Simulation summary

Q: What does r²SCAN give for an additional C atom in a-Ti35Al15N50 (in one cell, at the highest saddle of the easiest endless path, with nearby atoms N 1.81, Ti 2.00, Ti 2.02, Ti 2.06, Ti 2.19, Ti 2.24 Å away) (remark: a learned potential made the glass)?
A: The ωim of C in the fixed host, lowest of three modes is 306 cm⁻¹, the second-highest of the three vibrational frequencies of C in the frozen host is 633 cm⁻¹ and the carbon vibrational wavenumber in the fixed host (highest of three modes) is 753 cm⁻¹.